Simulation summary

* coherent, periodic (001) multilayer of perovskite-phase BaTiO3 and BaSnO3, 3 and 1 cation planes in turn, stress-free, space group Amm2, pseudocubic axes a ≤ b, single domain at 0 K and fixed strain: LDA (remark: the same calculation in r2SCAN+rVV10 missed its lab check; the cell is polar, so this may be a frozen ferroelectric's response; its symmetry isn't settled) lowest principal static k-value 28.9, intermediate principal component of the diagonalized static dielectric tensor 43.6, static dielectric constant κ along the highest-permittivity principal axis 51.3
* (Ca, Zr) co-substituted perovskite SrTiO3 (1 Ca on Sr sites and 1 Zr on Ti sites per 8 formula units), one stress-free quasi-random supercell, space group: P1, pseudocubic axes: a ≤ b ≤ c, single domain, temperature: 0 K, strain: fixed: LDA (remark: the same calculation in r2SCAN+rVV10 missed its lab check; the perovskite cell's tilts and polarity may come from its cation order; a very soft mode makes the permittivity uncertain along one axis; the cell is polar, so this may be a frozen ferroelectric's response; omits the quantum motion that keeps real SrTiO3 non-polar) lowest principal static k-value 88.7, intermediate principal component of the diagonalized static dielectric tensor 137, static dielectric constant κ along the highest-permittivity principal axis 290
* perovskite SrZrO3 with 1 Bi for Sr and 1 Na for Sr in 8 formula units, lowest arrangement found, stress-free, space group P1, pseudocubic axes a ≤ b ≤ c, single domain at 0 K and fixed strain: PBEsol (remark: the same calculation in r2SCAN+rVV10 missed its lab check; functionals give different space groups; the cell is polar, so this may be a frozen ferroelectric's response) lowest principal static k-value 41.9, intermediate principal component of the diagonalized static dielectric tensor 48.2, static dielectric constant κ along the highest-permittivity principal axis 64.0
* (Na, Nb) co-substituted perovskite BaTiO3 (2 Na on Ba sites and 2 Nb on Ti sites per 8 formula units), one SQS cell, no residual stress, Cm, pseudocubic axes a ≤ b ≤ c, single domain, 0 K, strain held fixed: r2SCAN+rVV10 with PBEsol's Born charges and ε∞ (remark: this method missed its lab check; the cell is polar, so this may be a frozen ferroelectric's response; its force constants are noisier than usual) lowest principal static k-value 43.4, intermediate principal component of the diagonalized static dielectric tensor 105, static dielectric constant κ along the highest-permittivity principal axis 142
* RP-phase Ba4Zr3O10, (001) film at 0% biaxial strain, space group Cmce, the ideal Ruddlesden-Popper cell's axes a ≤ b, single domain at 0 K and fixed strain: LDA (remark: not checked against measurements; its symmetry isn't settled) lowest principal static k-value 28.2, intermediate principal component of the diagonalized static dielectric tensor 42.9, static dielectric constant κ along the highest-permittivity principal axis 55.1
* coherent, periodic (110) multilayer of perovskite-phase SrTiO3 and SrSnO3, superlattice of 1 and 1 alternating cation planes, stress-free, P21, pseudocubic a ≤ b, clamped single domain at 0 K: r2SCAN+rVV10 with PBEsol's Born charges and ε∞ (remark: this method missed its lab check; omits the quantum motion that keeps real SrTiO3 non-polar) lowest principal static k-value 24.2, intermediate principal component of the diagonalized static dielectric tensor 25.7, static dielectric constant κ along the highest-permittivity principal axis 31.9
* rocksalt CaO with 2 Ca replaced by Zn in a supercell of 16 formula units, one quasi-random cell, stress-free, space group Fmmm, pseudocubic axes a ≤ b ≤ c, single domain at 0 K and fixed strain: LDA (remark: the same calculation in r2SCAN+rVV10 missed its lab check; functionals disagree on whether it's polar) lowest principal static k-value 26.5, intermediate principal component of the diagonalized static dielectric tensor 35.2, static dielectric constant κ along the highest-permittivity principal axis 82.7
* rutile-type TiO2 with 1 substitutional Gd on the Ti sublattice and 1 interstitial H per 16-formula-unit cell, most stable of the configurations considered, sp. gr. P1, a ≤ b (ideal rutile axes), single domain at 0 K, cell fixed at its stress-free shape and volume: r2SCAN+rVV10 with PBEsol's Born charges and ε∞ (remark: this method missed its lab check; the rutile cell can't hold a distortion that may lower it; the cell is polar, so this may be a frozen ferroelectric's response; undoped rutile TiO2 comes out much too soft) lowest principal static k-value 123, intermediate principal component of the diagonalized static dielectric tensor 178, static dielectric constant κ along the highest-permittivity principal axis 219
* periodic (111) heterostructure of alternating B1-phase SrO and BaO layers, (m, n) = (2, 2) cation planes, relaxed to stress σ = 0, SG R-3m, pc axes a ≤ b ≤ c, single domain, T = 0 K, const. strain: PBEsol (remark: not checked against measurements) lowest principal static k-value 35.6, intermediate principal component of the diagonalized static dielectric tensor 40.9, static dielectric constant κ along the highest-permittivity principal axis 40.9
* (Nd, Al) co-substituted perovskite CaTiO3 (1 Nd on Ca sites and 1 Al on Ti sites per 8 formula units), one stress-free quasi-random supercell, space group: P1, pseudocubic axes: a ≤ b ≤ c, single domain, temperature: 0 K, strain: fixed: PBEsol (remark: the same calculation in r2SCAN+rVV10 missed its lab check; the perovskite cell's tilts and polarity may come from its cation order; the cell is polar, so this may be a frozen ferroelectric's response; r2SCAN+rVV10 overestimates undoped CaTiO3's permittivity) lowest principal static k-value 107, intermediate principal component of the diagonalized static dielectric tensor 186, static dielectric constant κ along the highest-permittivity principal axis 266
* rutile-phase TiO2 containing 1 In and 1 Sb in place of Ti atoms per 16 formula units, most stable of the configurations considered, sp. gr. P1, a ≤ b (ideal rutile axes), single domain at 0 K, cell fixed at its stress-free shape and volume: r2SCAN+rVV10 with PBEsol's Born charges and ε∞ (remark: this method missed its lab check; the rutile cell can't hold a distortion that may lower it; functionals disagree over twofold along one direction; functionals disagree on whether it's polar; the cell is polar, so this may be a frozen ferroelectric's response; undoped rutile TiO2 comes out much too soft) lowest principal static k-value 184, intermediate principal component of the diagonalized static dielectric tensor 220, static dielectric constant κ along the highest-permittivity principal axis 560